At the r²SCAN level, Nb12CuAl3 in Pmmm, No. 47 shows a shortest Nb–Nb bond length of 2.49 Å, a Nb–Al nearest-neighbor distance of 2.86 Å and a Nb–Cu nearest-neighbor distance of 2.86 Å.
At the r²SCAN level, Rb3CmF8 in I4/mmm, No. 139 shows a shortest Cm–F bond length of 2.20 Å and a Rb–F nearest-neighbor distance of 2.82 Å.
At the r2SCAN+rVV10 level, Ba3CeInS6 in R-3c, No. 167 shows an In–S nearest-neighbor distance of 2.65 Å, a Ce–S nearest-neighbor distance of 2.86 Å and a Ba–S nearest-neighbor distance of 3.18 Å.
At the r2SCAN+rVV10 level, GdScH2Br4 in P-6m2, No. 187 shows a Gd–H nearest-neighbor distance of 2.15 Å, a Sc–H nearest-neighbor distance of 2.15 Å, a Sc–Br nearest-neighbor distance of 2.81 Å and a Gd–Br nearest-neighbor distance of 2.91 Å.
According to r²SCAN, TiAg9 in C2/m has a shortest Ag–Ag bond length of 2.86 Å and a Ti–Ag nearest-neighbor distance of 2.87 Å.
At the r²SCAN level, Ca2MgIn2 in P4/mbm shows a shortest In–In bond length of 2.94 Å, a Mg–In nearest-neighbor distance of 3.02 Å and a Ca–In nearest-neighbor distance of 3.27 Å.
At the r²SCAN level, VMo2Mn5B2 in P4/mbm, No. 127 shows a Mn–B nearest-neighbor distance of 2.13 Å, a V–Mn nearest-neighbor distance of 2.47 Å and a Mo–B nearest-neighbor distance of 2.48 Å.
According to r²SCAN, ScHf2Pt2 in P4/mbm, No. 127 has a Hf–Pt nearest-neighbor distance of 2.74 Å and a Sc–Pt nearest-neighbor distance of 2.96 Å.